{"formula": "ferroelectric orthorhombic hafnium dioxide", "case": "native O interstitial paired with a native O interstitial (O(i)–O(i)), charge -1, spin 1/2, about C1 symmetry, nucleus: Hf with 8 O at 2.03 to 2.29 Å, 4.29 Å from the atom with the most spin", "xc": "hybrid DFT (HSE06)", "remark": "this charge is never the stable one; the electron may be partly the host's own", "integrated spin magnetization in the atom's Voronoi volume [electrons]": 0.016, "Np↑ − Np↓ in the atom's PAW sphere [electrons]": 0.002, "d-orbital spin population in the atom's PAW sphere [electrons]": 0.013}
{"formula": "reaction [Mo(OH)4(H2O)2] + H3PO4 ⇌ [MoO(HPO4)(H2O)4] + H2O in aqueous solution", "case": "ligand, in any protonation state: phosphate", "xc": "PBE0-D3(BJ)/SMD//B3LYP-D4 with 12 explicit outer waters", "remark": "not checked against measurements, and ωB97M-V/SMD's mean absolute error on binding constants is 2.5 log units", "base-10 logarithm of the equilibrium constant at 25 °C": 0.3}
{"formula": "pristine Ru(0001)", "case": "one impact of a neutral 5 eV Cl atom, normal incidence, aimed 0.1 Å from the topmost Ru atom, impact parameters 0.10 Å to top-layer Ru and 1.48 Å to Ru lying 2.0 Å below the top, slab temperature 0 K, depth measured from the topmost host atom (negative above it)", "xc": "r2SCAN molecular dynamics", "remark": "one trajectory, not a mean", "slab KE at t = 75.5 fs [eV]": 2.76, "slab KE at t = 101.3 fs [eV]": 1.94, "slab KE at t = 181.7 fs [eV]": 2.70, "slab KE at t = 262.1 fs [eV]": 2.67, "slab KE at t = 334.1 fs [eV]": 3.48, "slab KE at t = 392.2 fs [eV]": 3.28}
{"formula": "amorphous Si3N4 with 4.3 F and 4.3 NH per nm²", "case": "band of the Si-N stretch of NH bonded to two Si (mixed with the Si-F stretch of F bonded to Si; one mode per cell), supercell cross-section 1.2 nm²", "xc": "DFT (PBEsol)", "remark": "not checked against measurements; one small patch, and a learned potential made the glass", "integrated IR absorption intensity per cell, polarised along the surface normal [km/mol]": 3.1}